Computed values

formula; space group; case; functional; remark; result
freestanding 1T-HfS2 monolayer with one Cu adatom; -; -; r2SCAN+rVV10 + SOC; "a shallow level, mostly set by the cell's size; depends on the cell's size; such values missed their lab check"; "ε(0/+1) − Ev 1.31 eV; donor ionization energy (0/+1) 0.25 eV; vacuum-aligned ε(+1/0) -5.33 eV"
alpha-quartz SiO2; P3221; interstitial H, net spin 0 μB at charge +1 and 1 μB at charge 0; HISS; "one charge is never the lowest (negative U); this method missed its lab check"; "ε(0/+1) − Ev 6.27 eV; donor ionization energy (0/+1) 2.71 eV"
α-Ga2O3; -; Bi substitutional on Ga (Bi_Ga); DD-RSH-CAM; "spin-orbit coupling matters here, and is left out; the host's gap may be too wide"; "ε(0/+2) − Ev 3.33 eV; Ec − ε(0/+2) 2.57 eV"
4H-SiC; P63mc; B on Si's site next to a vacancy of C, in its lowest form at each charge; r²SCAN; not checked against measurements; "acceptor ionization energy (-1/0) 2.29 eV; pressure coefficient of the (0/-1) transition level relative to the valence band maximum -1 meV/GPa; pressure derivative of the (0/-1) level depth below the conduction-band minimum 3 meV/GPa"